First-principles data

Mg₃RhIn in #63, V_Mg[0], at the Mg-rich extreme by r²SCAN => ΔEf 1.04 eV
Ti₃GeO₈ in #21, V_O[0], at the O-rich extreme by HSE06 => ΔEf 4.44 eV
Mg₂Pt₃Ga in #166, V_Pt[0], at the Pt-rich extreme by r²SCAN => ΔEf 2.16 eV
double perovskite Gd₂MgIrO₆, V_O[0], at the O-rich extreme by r²SCAN => ΔEf 4.17 eV
Pt₂MnAl in #139, V_Mn[0], at the Mn-rich extreme by r²SCAN => ΔEf 1.22 eV
ZrMoN₂ in #62, V_N[0], at the N-rich extreme by r²SCAN => ΔEf 2.25 eV
YCu₂ScTe₄ in #10, V_Cu[0], at the Cu-rich extreme by r²SCAN+rVV10 => ΔEf -0.25 eV
BaMg₂Au₃ in #191, V_Mg[0], at the Mg-rich extreme by r²SCAN => ΔEf 1.15 eV